Simulation summary

[LDA] Ni-Ag compound NiAg [R-3m, No. 166] (remark: doubtful: it includes the strain energy of another functional's geometry): formation enthalpy = 0.23 eV per atom
[PBEsol+D3(BJ)] K3La3S3Te2Se [Cm]: formation enthalpy = -1.77 eV per atom
[r²SCAN] Ca4Ag3AuP4 [Imm2]: formation enthalpy = -0.89 eV per atom
[GGA-PBEsol] BaAu2SiSe2Te2 [C2]: formation enthalpy = -0.59 eV per atom